Calculated properties

* ordered Cd0.5Hg0.5S (space group P-4m2, tetragonal): r2SCAN+D4 me* 0.08 m0